Simulation summary

We ran RPBE ΔSCF on r²SCAN+rVV10 geometries on a C atom (bonded to 3 H and N) of intact adsorbed MeNH2 on adsorbate-free Rh(111) (adsorbate coverage of 1.01 per nm²) (remark: not checked against measurements) and found that its core-level C 1s binding-energy shift (relative to C bonded to 3 H and N in gaseous MeNH2, after adding the adsorbate-free surface's work function) is -0.90 eV.
We ran PBEsol ΔSCF on r²SCAN+rVV10 geometries on a C atom (bonded to 2 H, O and C) of intact adsorbed EtOH on clean α-Al2O3(0001) (adsorbate coverage of 0.73 per nm²) (remark: not checked against measurements) and found that its core-level C 1s binding-energy shift (relative to C bonded to 2 H, O and C in gaseous EtOH) is 0.16 eV.
When a C atom (bonded to 3 H, and to 3 Cu of the surface) of intact adsorbed CH3 on adsorbate-free Cu(111) (adsorbate coverage of 1.14 per nm²) is calculated with PBEsol ΔSCF on r²SCAN+rVV10 geometries (remark: not checked against measurements), the core-level C 1s binding-energy shift (relative to C bonded to 4 H in gaseous CH4, after adding the adsorbate-free surface's work function) is -2.16 eV.
We ran HSE06 ΔSCF on a C atom (bonded to 1 O at 1.45 Å and 3 Si at 1.86 to 1.92 Å; 2.2 Å from the defect's centre; 0.7 Å into the 4H-SiC from the interface) at a Si dangling bond (backed by three C) with added F (charge 0; 0.2 Å into the 4H-SiC from the interface) in a stack of SiO2 on 4H-SiC(11-20) (remark: atoms' shifts narrowly missed their lab check; one small model of the interface) and found that its core-level C 1s binding-energy shift (relative to the mean line inside the 4H-SiC without the defect) is 1.67 eV.
When a C atom (in CH; bonded to H, and to 3 Ir of the surface) of reacted CH2 (split into CH (on Ir) and H (on Ir)) on adsorbate-free Ir(111) (adsorbate coverage of 0.98 per nm²) is calculated with RPBE ΔSCF on r²SCAN+rVV10 geometries (remark: not checked against measurements; other products may be lower), the core-level C 1s binding-energy shift (relative to C bonded to 4 H in gaseous CH4, after adding the adsorbate-free surface's work function) is -1.72 eV.
When a C atom (in C2H4; bonded to 2 H and C, and to Si of the surface) of reacted C2H4 (inserted into a surface Si-O bond) on a-SiO2 functionalized with OH at 4.1 groups/nm² (adsorbate coverage of 0.69 per nm²) is calculated with PBEsol ΔSCF on r²SCAN+rVV10 geometries (remark: not checked against measurements; one small patch, and a learned potential made the glass; the surface is metastable, as it has a lower form; other products may be lower), the core-level C 1s binding-energy shift (relative to C bonded to 2 H and C in gaseous C2H4) is -0.47 eV.
We ran PBEsol ΔSCF on r²SCAN+rVV10 geometries on a C atom (bonded to 3 H and N; one of 6 alike) of intact adsorbed ZrCp(NMe2)3 on amorphous Si3N4 with 4.3 NH2 and 4.3 NH per nm² (coverage 0.86 per nm²) (remark: not checked against measurements; one small patch, and a learned potential made the glass; the surface is metastable, as it has a lower form; partly dissociated, with a bond stretched by over 18%; a bond of the surface opens) and found that its core-level C 1s binding-energy shift (relative to C bonded to 3 H and N in gaseous ZrCp(NMe2)3) is -0.76 eV.
We ran RPBE ΔSCF on r²SCAN+rVV10 geometries on a C atom (in CH3; bonded to 3 H, and to 3 Ru of the surface) of reacted SiMe3F (split into C2H6FSi (on Ru) and CH3 (on Ru)) on adsorbate-free Ru(0001) (adsorbate coverage of 0.99 per nm²) (remark: not checked against measurements; other products may be lower) and found that its core-level C 1s binding-energy shift (relative to C bonded to 3 H and Si in gaseous SiMe3F, after adding the adsorbate-free surface's work function) is -0.64 eV.